CHOH adsorbed on Ir(111) precovered with 1.9 (MeCp) per nm², 1.61 nm² cell by rev-vdW-DF2 => net Bader charge on the adsorbate 0.04 e, work function change on adsorption -0.10 eV, highest harmonic wavenumber of the adsorbate 3059 cm-1